First-principles data

La3Cu3Bi4 (I-43d, no. 220)
functional: r²SCAN+rVV10
rms displacement along one axis at 0 K (La): 0.036 Å
rms displacement along one axis at 0 K (Cu): 0.048 Å
rms displacement along one axis at 0 K (Bi): 0.032 Å